PBE0-D3(BJ)/SMD//B3LYP-D4 with 12 explicit outer waters run on aqueous half-reaction [TeOF3(OH)2]⁻ + 2 H⁺ + 2 e⁻ ⇌ [TeF3(OH)2]⁻ + H2O (remark: the method's mean absolute error on like measurements is 0.19 V) finished: standard reduction potential vs SHE = 1.16 V
HSE06 run on HZO (space group Pc, No. 7), tungsten-magnesium pair (W_Hf–Mg_Hf), alloy with ordered site occupancies, energetically preferred defect structure taken separately for each charge (remark: the supercell may bias an open shell's anisotropy; it may have changed its form; not checked against measurements) finished: change in formation energy at +2% biaxial strain in the (001) plane (charge -1, Fermi level at the valence band top) = -22 meV
r²SCAN run on intact Si-O bond near the HfO2/Si interface on the (001) face, 0.1 Å into the Si from interface 2, the lower (001) face of Si against HfO2, total charge 0, reaction: Si-O + H2 → Si-H + H-O (remark: one path at one site in one model; the products have a lower arrangement; not checked against measurements) finished: reverse barrier = 0.66 eV, reaction energy (final less initial state) = 1.64 eV
r2SCAN+rVV10 run on densified vitreous SiO2, reaction Si-O + H2 → Si-H + H-O of one molecule with one Si-O bond, transition state for one 1.65 Å Si–O bond chosen for a low TS energy, attacked Si bonded to 4 O, leaving O bonded to 2 Si with a bond angle of 124° (remark: the glass is a bond-switching model) finished: Bader charge of the attacked Si = 3.20 e, Bader charge of the leaving O = -1.54 e, Bader charge of the molecule's attacking H = -0.55 e, Bader charge of the transferred H = 0.52 e
HSE06 run on silicon, nitrogen-bismuth pair (N_Si–Bi_Si), most stable geometry for each charge state finished: relaxation volume (charge 0) = -9.0 Å³, slope of the formation energy with tensile biaxial strain in the (001) plane (charge 0) = 69 meV/%, slope of the formation energy with tensile strain under uniaxial stress along [110] (charge 0, minimum over orientations) = -43 meV/%, slope of the formation energy with tensile strain under uniaxial stress along [110] (charge 0, maximum over orientations) = 107 meV/%
LC-ωPBE-D3(BJ)/SMD//B3LYP-D4 with no outer waters run on reaction [Cu(H2O)6]²⁺ + C5HF6O2⁻ ⇌ [Cu(C5HF6O2)(H2O)4]⁺ + 2 H2O in aqueous solution, ligand, in any protonation state: hexafluoroacetylacetonate (remark: the same calculation in ωB97M-V/SMD missed its lab check; the method's mean absolute error on like measurements is 10.4 log units) finished: log10 of the binding constant at 25 °C = 9.7
ωB97M-V/SMD//B3LYP-D4 run on the aqueous cleavage of the Sn-N bond of SnF3-NHSn(OH)3 (a cluster model of the oxidised surface of a nitride of Sn) by H2O2 (keeping its O-O bond), 3 further explicit waters, etchant at 1 mol/L, a path on which the metal first binds the new group (remark: this method missed its lab check; includes the metal's uptake of water; the metal may hold too few waters; forms with a further bridge, which can be much lower, were left out) finished: Gibbs energy of the product complex relative to the separated reactants (25 °C) = -171.8 kJ/mol
harmonic transition-state theory on RPBE//rev-vdW-DF2 run on reaction Ni(CH2CHCH2)(Cp)* → Ni(CH2CHCH)(Cp)* + H* on Al/Ni-terminated NiAl(110) precovered with 4.3 C2H5 per nm², lateral cell area: 0.94 nm² (remark: the layer rearranges into a higher form than its reference, and a lower one may exist; may be too fast, as any rise to the separated fragments isn't counted) finished: log10 of the reaction probability per collision from the gas (300 °C, if the layer doesn't block it) = -31.4
PBE0-D3(BJ)/SMD//B3LYP-D4 run on the aqueous cleavage of the Hf-O bond of HfF3-OSi(OH)3 (a cluster model of a silicate of Hf) by HCl, 3 further explicit waters, etchant at 1 mol/L, its parts already together, a path on which the metal first binds the new group (remark: this method missed its lab check; the change with temperature is unreliable; the metal has fewer neighbors than in many solids, so may react far more easily than its film; the metal may hold too few waters; ωB97M-V's barriers on metals are below measured ones; forms with a further bridge, which can be much lower, were left out) finished: log10 of the Eyring rate per bond in s⁻¹ (80 °C, 1 mol/L of preassociated etchant) = 6.1
r²SCAN run on amorphous In-Ga-Zn oxide (In:Ga:Zn = 1:3:2), O atom (bonded to 1 Ga and 3 Zn; 3.06 Å from the defect) at interstitial H (charge -1; as a hydroxyl; nearest metals Ga at 2.3 Å, Zn at 2.4 Å, Zn at 2.7 Å, In at 2.8 Å and Ga at 2.8 Å) (remark: such values missed their lab check; a learned potential made the glass; metals trap two of the electrons, and in HSE06 such forms are almost never as stable as charge +1; includes a lasting rearrangement of the glass) finished: quadrupole coupling C_Q of ¹⁷O = 2.21 MHz, field-gradient asymmetry η = 0.77
r2SCAN ΔSCF on HSE06 geometries run on Si(001)–SiO2 interface model 3, Si atom (bonded to 2 O at 1.67 Å, 1 B at 1.95 Å and 1 Si at 2.39 Å; bonded to the added B; 0.4 Å into the amorphous SiO2 from the interface) at a Si dangling bond (backed by three Si, a centre of the Pb family) with B in place of the Si (charge -1; spin moment 1 μB; 1.1 Å into the Si from the interface) in a stack (remark: atoms' shifts narrowly missed their lab check; one small model of the interface; the mean of any spin-split line; the frozen core made Si's shifts 12% too large in test molecules) finished: core-level Si 2p binding-energy shift (relative to the same atom without the defect) = -0.78 eV
r²SCAN run on substitutional N on an O site near the amorphous Al2O3/amorphous InGa3Zn2O8 interface, 2.5 Å from interface 1 in a-InGa3Zn2O8, coordinated by 2 Ga and 2 Zn (remark: one site in one model; includes a wider rearrangement of the stack; not converged with the cell's size; an unsure charge correction; the same calculation in HSE06 missed its lab check) finished: effective correlation energy U (charge +4) = -0.97 eV, effective correlation energy U (charge +3) = -0.03 eV, effective correlation energy U (charge +2) = 0.48 eV, effective correlation energy U (charge +1) = -0.70 eV
r2SCAN ΔSCF on r2SCAN+rVV10 geometries run on hydroxylated monoclinic HfO2(-111), with 2.3 terminal OH and 2.3 bridging OH per nm², O atom (in C8H19HfO3; bonded to C and Hf, and to Hf of the surface) of the adsorbed product of the step O-Hf(OtBu)3* + H2O → O-Hf(OH)(OtBu)2* + tBuOH (earlier: Hf(OtBu)4 binds at O-H and loses OtBu as tBuOH), coverage 0.76 per nm² (remark: its lab check passed, but had no case like this; the product may have lower forms) finished: core-level O 1s binding energy (from the vacuum level of the adsorbate-free surface, calibrated to one measured line) = 536.71 eV, core-level O 1s binding-energy shift (relative to the substrate's own line) = 1.51 eV, initial-state part of the O 1s shift (relative to the substrate's own line) = 0.97 eV, final-state (screening) part of the O 1s shift (relative to the substrate's own line) = 0.54 eV
harmonic transition-state theory on optB88-vdW//rev-vdW-DF2 run on the reaction SiH3Cl* → SiH2Cl* + H* on Si-terminated Mo3Si(110) precovered with 3.7 N(CH3)2 per nm², 1.35 nm² cell (remark: the same calculation in rev-vdW-DF2 missed its lab check on clean surfaces' barriers; the layer rearranges into a higher form than its reference, and a lower one may exist; the search may have missed a lower arrangement of the layer) finished: log10 of the backward rate constant in s⁻¹ (300 °C, per site at unit coverages) = 12.1, log10 of the reaction probability per collision from the gas (300 °C, if the layer doesn't block it) = 0.0
r2SCAN molecular dynamics run on silicon nitride, primary N recoil, β-Si3N4, site on a C_3 axis, CN = 3 (Si), 182-atom cell, T = 0 K, initial velocity ≈3° off [10-10], 6° from a PKA→neighbor bond, impact parameter b = 0.2 Å to Si at 1.7 Å along the path finished: farthest excursion of the struck atom (after a recoil of 11.9 eV) = 0.56 Å, farthest excursion of the struck atom (after a recoil of 14.3 eV) = 0.61 Å, farthest excursion of the struck atom (after a recoil of 17.2 eV) = 0.70 Å, farthest excursion of the struck atom (after a recoil of 20.6 eV) = 0.79 Å, farthest excursion of the struck atom (after a recoil of 24.8 eV) = 0.92 Å, farthest excursion of the struck atom (after a recoil of 29.7 eV) = 1.09 Å
DD-r2SCAN run on gallium(III) nitride, nitrogen-hydrogen pair (N_i–H_i), total spin moment of 1 μB in the +1 charge state and 0 μB in the 0 charge state (remark: such values missed their lab check) finished: emission width at 0 K (electron capture at charge +1) = 0.42 eV, emission width at 0 K (hole capture at charge 0) = 0.51 eV
r²SCAN run on CaF2 (space group Fm-3m), Na on Ca's site next to interstitial F, charge 0, Cs symmetry, local vibrational mode: the 3rd highest of 3, an asymmetric Na-F-Ca stretch (remark: the structure may be metastable in r2SCAN; the structure changed as it relaxed; less sure, as it changed much in a smaller cell; may lie within the host's longitudinal optical band) finished: share of the mode's kinetic energy (on an F 1.76 Å from the defect's F) = 0.15, share of the mode's kinetic energy (on an F 1.69 Å from the defect's F) = 0.13, share of the mode's kinetic energy (on the defect's F) = 0.09, share of the mode's kinetic energy (on a Ca 2.29 Å from the defect's F) = 0.03
r2SCAN+rVV10 on r2SCAN geometries run on interstitial Li in amorphous TiSi2O6, q = +1, E_F = E_g/2 above the VBM, average of the lowest-energy sites of all cells (remark: not checked against measurements; a learned potential made the glass) finished: solution energy (against bulk Li) = -3.26 eV, solution energy (against a free Li atom) = -4.89 eV
LDA run on anatase-phase TiO2 in which 1 Sr and 2 Ta replace Ti atoms in a cell of 8 formula units, most stable of the configurations tested, unstressed, P1 space group, axes in the ideal anatase setting with a ≤ b (remark: the same calculation in r2SCAN+rVV10 missed its lab check; the cell is polar, so this may be a frozen ferroelectric's response) finished: soft-mode share of the ionic permittivity along a = 0.16
r2SCAN+rVV10 run on otherwise clean Si0.5Ge0.5(001)-(2×1) coherently strained to Si (−2.0% strain), reaction Al(CH3)2* → AlCH3* + CH3* (decomposition of an adsorbed fragment; the group's CH3 moves to a surface Si atom that is three or more bonds from its site, and its Al atom bonds to a surface Si atom that is two bonds from its site) at the two atoms of one dimer (Si-Al(CH3)2 and Si-CH3), lateral cell area of 2.36 nm² (remark: one random arrangement of the alloy; the surface rearranged as it relaxed) finished: C-Si distance at the transition state (a bond that the reaction forms) = 2.44 Å, Al-Si distance at the transition state (a bond that the reaction forms) = 2.93 Å, Al-C distance at the transition state (a bond that the reaction breaks) = 2.15 Å, lower bound on the transition state's imaginary frequency = 277 cm-1
r²SCAN run on InAlP2 (space group P-4m2), interstitial Ag finished: distance from the Ag atom to its nearest neighbour, P (charge -1) = 2.33 Å
LAK on r2SCAN geometries run on amorphous Ga-Zn oxide (Ga:Zn = 1:1), O atom (bonded to 2 Ga and 1 Zn; to 2 Ga and 2 Zn without the defect; 2.52 Å from the defect) at interstitial H (charge -1; as H on metal; nearest metals Zn at 1.6 Å, Zn at 2.2 Å, Zn at 2.4 Å, Zn at 2.8 Å and Ga at 2.8 Å) (remark: such values missed their lab check; a learned potential made the glass; usually not the lowest form at this charge; includes a lasting rearrangement of the glass) finished: quadrupole coupling C_Q of ¹⁷O = 5.30 MHz
LAK on r2SCAN geometries run on amorphous In-Ga-Zn oxide (In:Ga:Zn = 2:1:3), O atom (bonded to 2 In, 1 Ga and 1 Zn; 2.75 Å from the defect) at interstitial H (charge -1; as H on metal; nearest metals In at 1.9 Å, In at 2.5 Å, In at 2.5 Å, Zn at 2.5 Å and Ga at 2.7 Å) (remark: such values missed their lab check; a learned potential made the glass; usually not the lowest form at this charge) finished: quadrupole coupling C_Q of ¹⁷O = 2.06 MHz
r²SCAN run on molybdenum disilicide(10-11) surface (space group P6222, No. 180), C40 structure, 17.0 Å slab, relaxed in the 1×1 cell, a cut that shares one atomic plane's atoms between the two sides, with Si outermost on both sides, for the Mo atom 1.10 Å below the outermost atom (remark: r2SCAN probably overstates the clean faces' magnetism; treated as a metal, though r2SCAN gives it a small gap) finished: outward displacement from the bulk site = -0.07 Å, lateral displacement from the bulk site = 0.08 Å, Bader charge = 0.23 e, shortest Mo-Si distance = 2.49 Å
binary-encounter-Bethe (BEB) theory on G0W0 levels//ωB97X-D3(BJ) run on gaseous Ga(vinyl)2, name: divinylgallium (remark: this method missed its lab check) finished: peak total electron-impact ionization cross section = 14.0 Å²
PBE0-D3(BJ) run on the gas-phase reaction SbH2Et → SbH3 + C2H4 finished: magnitude of the transition state's imaginary frequency = 1005 cm-1, C-H distance in the transition state (breaking bond) = 1.362 Å, Sb-C distance in the transition state (breaking bond) = 2.902 Å, Sb-H distance in the transition state (forming bond) = 1.957 Å
HSE06 ΔSCF on r2SCAN+rVV10 geometries run on AlN(0001), with three F for every four top Al atoms, surface Al atom (bonded to F and 3 N; 1.7 Å below the adsorbate-free surface's top heavy atom) beside intact adsorbed InMe3, coverage 1.00 per nm² (remark: its lab check passed, but had no case like this; the slab has an unscreened polarization field; partly dissociated, with a bond stretched by over 18%; the slab's own field lowers the top's lines by roughly 0.55 eV against the substrate's; its calibration, in a metal, may not carry over; at best metastable, as a reacted form is lower; a bond of the surface opens) finished: core-level Al 2p3/2 binding energy (from the vacuum level of the adsorbate-free surface, calibrated to one measured line) = 79.58 eV
DD-PBE0 on HSE06 geometries run on hexagonal lanthana, yttrium-hafnium pair (Y_La–Hf_La), charge 0, spin 1/2, about C1 symmetry, nucleus: La with 7 O at 2.37 to 3.14 Å, with the most spin finished: net spin on the atom (in its Voronoi cell) = 0.136 electrons
HSE06 at r2SCAN's lattice run on 4H-silicon carbide, phosphorus-chlorine pair (P_Si–Cl_C), 4H polytype, charge 0, Cs symmetry, local vibrational mode: the highest of 3, mostly of atoms other than the defect's P, in a phonon gap (remark: its lab check passed, but had no case like this) finished: harmonic wavenumber = 682 cm-1
DD-r2SCAN run on alpha-Al2O3 (space group R-3c), Ta on Al's site, net spin 3 μB at charge -1 and 2 μB at charge -2 finished: transition level above valence band (-1/-2) = 9.08 eV, transition level below conduction band (-1/-2) = 1.07 eV
r2SCAN with HSE06 band edges run on ZrSiO4 (space group I41/amd), interstitial Co (remark: a lower state may be missing; such peaks were too low in GaN) finished: emission peak if radiative (electron capture at charge +2) = 2.63 eV
r2SCAN with half a core hole run on amorphous In-Zn-O with In:Zn = 1:2, O atom (neighbours In at 2.12 Å (which has 6 O), In at 2.18 Å (6 O), Zn at 2.20 Å (5 O), In at 2.28 Å (5 O)), quenched, defect-free, sample ID 6, 1 eV broadening applied, energy calibrant: measured ZnO peak (remark: not checked against measurements; a learned potential made the glass) finished: peak cross-section of the O K-edge absorption (1st of 4 peaks) = 1.05 Mb, peak cross-section of the O K-edge absorption (2nd of 4 peaks) = 0.81 Mb, peak cross-section of the O K-edge absorption (3rd of 4 peaks) = 0.95 Mb, peak cross-section of the O K-edge absorption (4th of 4 peaks) = 0.47 Mb